| formula | space group | theory | result |
|---|---|---|---|
| Pd3PtSi4 | Pm | DFT (r2SCAN) | nearest neighbours (Pd–Si) 2.41 Å; nearest neighbours (Pt–Si) 2.42 Å |
| TlCeS$_{2}$ | #166 | r2SCAN+rVV10 | nearest neighbours (Ce–S) 2.86 Å; nearest neighbours (Tl–S) 3.25 Å |
| CaYCuZn | #216 | DFT (r2SCAN) | nearest neighbours (Ca–Cu) 3.06 Å; nearest neighbours (Ca–Zn) 3.06 Å; nearest neighbours (Y–Cu) 3.06 Å |
| Sr2Pt3Zn | P63/mmc | DFT (r2SCAN) | nearest neighbours (Pt–Zn) 2.70 Å; nearest neighbours (Sr–Pt) 3.16 Å |
| NbCrMnGa | #216 | DFT (r2SCAN) | nearest neighbours (Cr–Ga) 2.62 Å; nearest neighbours (Mn–Ga) 2.62 Å; nearest neighbours (Nb–Cr) 2.62 Å |
| La6Co2Zn | Immm | DFT (r2SCAN) | nearest neighbours (Co–Co) 2.42 Å; nearest neighbours (La–Co) 2.50 Å; nearest neighbours (Co–Zn) 2.77 Å; nearest neighbours (La–Zn) 3.12 Å |
| La$_{2}$NiIrGa | #129 | DFT (r2SCAN) | nearest neighbours (Ni–Ga) 2.40 Å; nearest neighbours (La–Ir) 2.73 Å |
| LaHfPd$_{6}$ | #123 | DFT (r2SCAN) | nearest neighbours (Hf–Pd) 2.79 Å; nearest neighbours (Pd–Pd) 2.79 Å; nearest neighbours (La–Pd) 2.89 Å |
| C$_{6}$H$_{12}$Cl$_{2}$GeSe$_{2}$ | #36 | r2SCAN+rVV10 | nearest neighbours (C–H) 1.09 Å; nearest neighbours (C–Se) 1.97 Å; nearest neighbours (Ge–Cl) 2.30 Å |
| TiTa$_{2}$Te$_{6}$ | #12 | r2SCAN+rVV10 | nearest neighbours (Ti–Te) 2.75 Å; nearest neighbours (Ta–Te) 2.76 Å |
| Ca3Ni4Al4 | I-43m | DFT (r2SCAN) | nearest neighbours (Ni–Al) 2.34 Å; nearest neighbours (Ca–Al) 3.03 Å |
| CsRb2As | P63/mmc | r2SCAN+rVV10 | nearest neighbours (Rb–As) 3.47 Å; nearest neighbours (Cs–As) 3.59 Å |
| BaCu$_{3}$GaS$_{4}$ | #154 | DFT (r2SCAN) | nearest neighbours (Ga–S) 2.29 Å; nearest neighbours (Cu–S) 2.33 Å; nearest neighbours (Ba–S) 3.20 Å |
| ZrPd4Au4 | I4/mmm | DFT (r2SCAN) | nearest neighbours (Zr–Pd) 2.79 Å; nearest neighbours (Pd–Au) 2.82 Å |
| Na$_{3}$Bi$_{2}$PuS$_{6}$ | #12 | DFT (r2SCAN) | nearest neighbours (Pu–S) 2.82 Å; nearest neighbours (Bi–S) 2.83 Å; nearest neighbours (Na–S) 2.91 Å |
| Mo$_{2}$Pd$_{3}$Pt | #25 | DFT (r2SCAN) | nearest neighbours (Pd–Pd) 2.70 Å; nearest neighbours (Mo–Pd) 2.73 Å; nearest neighbours (Pd–Pt) 2.73 Å; nearest neighbours (Mo–Pt) 2.75 Å |
| LaAu9Zn3 | C2/m | DFT (r2SCAN) | nearest neighbours (Au–Zn) 2.60 Å; nearest neighbours (Zn–Zn) 2.67 Å; nearest neighbours (La–Au) 3.23 Å |
| ZrPd4Al3 | R-3m | DFT (r2SCAN) | nearest neighbours (Pd–Al) 2.48 Å; nearest neighbours (Zr–Pd) 2.86 Å |
| Y$_{6}$GeC$_{2}$S$_{3}$ | #12 | DFT (r2SCAN) | nearest neighbours (Y–C) 2.51 Å; nearest neighbours (Y–S) 2.73 Å; nearest neighbours (Y–Ge) 2.77 Å |
| Sr(O$_{2}$)Br$_{2}$ | #12 | r2SCAN+rVV10 | nearest neighbours (O–O) 1.21 Å; nearest neighbours (Sr–Br) 3.05 Å |
| AcMn$_{2}$PaO$_{8}$ | #82 | r2SCAN+U | nearest neighbours (Mn–O) 1.70 Å; nearest neighbours (Pa–O) 2.14 Å; nearest neighbours (Ac–O) 2.52 Å |
| CsCdTiCl6 | #5 | r2SCAN+U+rVV10 | nearest neighbours (Ti–Cl) 2.43 Å; nearest neighbours (Cd–Cl) 2.60 Å; nearest neighbours (Cs–Cl) 3.42 Å |
| Sc$_{2}$MoRu$_{3}$ | #65 | DFT (r2SCAN) | nearest neighbours (Mo–Ru) 2.63 Å; nearest neighbours (Sc–Ru) 2.73 Å |
| Na$_{6}$ZnBr$_{8}$ | #225 | r2SCAN+rVV10 | nearest neighbours (Zn–Br) 2.66 Å; nearest neighbours (Na–Br) 2.92 Å |